DFT results

According to DFT-r2SCAN, SnS-structured monolayer SnSiSeTe with Si and Se uppermost and Sn and Te lowermost (after relaxation of an initially polar structure) (remark: not checked against measurements; the polarization's branch is taken from another method; another form is lower than the polar one) has an in-plane 2D polarization of 496 pC/m and an effective charge of a metal atom over its polar displacement of 4.2 e.